{"formula": "Cd4Zn3S4Se3", "sg": "R3m", "case": "neutral Cd vacancy (site 1 of 4), 42-atom cell, from the pure elements", "xc": "r2SCAN", "E_form [eV]": 4.14}
{"formula": "YFe₄Sn₆", "case": "(001)-cut slab, about 9 Å thick (on the ordered crystal's own axes)", "xc": "LDA", "density of states N(E) averaged over approximately E_F ± 0.2 eV [states/eV per atom]": 0.847, "spin polarisation near the Fermi level [%]": -32.17, "maximum local spin moment [Bohr magnetons]": 1.663}
{"formula": "ScZr2Ni2", "sg": "P4/mbm", "case": "(100) surface, 3.6 Å film", "xc": "HSE06", "remark": "doubtful: it includes the strain energy of another functional's geometry", "surface energy per unit area [J/m2]": 1.85}
{"formula": "Mg4PdBi", "sg": "C2/c", "case": "(001) surface, 7.9 Å film", "xc": "PBEsol", "electron work function [eV]": 3.87}